DFT results

- trigonal zinc(II) iodide (ZnI2) (space group P-3m1, #164): r2SCAN+rVV10 crystallographic density D_x 5.55 g/cm^3, formation energy ΔE_cp relative to the most competing phases 98 meV per atom, cohesive energy per atom 2.10 eV/atom [measured: density 4.7 g/cm³ (CdI2 type), cohesive energy 132 kcal/mol (CdI2 type)]
- monoclinic Ba2MgIn2Se6 (space group C2/m, #12): r2SCAN+rVV10 crystallographic density D_x 5.30 g/cm^3, cohesive energy per atom 3.95 eV/atom